Computed values

According to rVV10, a 2D slab of Te₂As₂S (space group #2) (2 layers) has a theoretical E_g of 0.3 eV.
At the r2SCAN+D3(BJ) level, the (001) surface of Ba2Si (space group Pnma) (5.0 Å film) (remark: doubtful: the gap is so narrow that the bands may be crossed or inverted) shows a theoretical E_g of 0.0 eV.